Computed values

ωB97X-D3(BJ) gives the reactant-complex minimum on the gas-phase potential energy surface for the silylation RhCl3 + SiH2Cl2 → Rh(SiHCl2)Cl2 + HCl (spin-zero state) a H-Cl distance (bond that the reaction forms) of 2.61 Å and a H-Cl Mayer bond order (bond that the reaction forms) of 0.00.